Calculated properties

When CuNiTeO6 in P42nm, No. 102 is calculated with r2SCAN+U, the Cu-projected spin moment magnitude from a calculation with spin-orbit coupling is 0.93 μ_B and the Ni-projected spin moment magnitude from a calculation with spin-orbit coupling is 1.14 μ_B. When ZrTaFe2 in P4/mmm, No. 123 is calculated with r2SCAN, the Fe-projected spin moment magnitude from a calculation with spin-orbit coupling is 1.51 μ_B. We ran r2SCAN+rVV10 on FrFeS2 in C2/c, No. 15 and found that its Fe-projected spin moment magnitude from a calculation with spin-orbit coupling is 3.28 μ_B. When Fe2Rh5Sn in Pbam is calculated with r2SCAN, the Fe-projected spin moment magnitude from a calculation with spin-orbit coupling is 3.43 μ_B and the total spin magnetic moment with spin-orbit coupling is 9.44 μB per formula unit.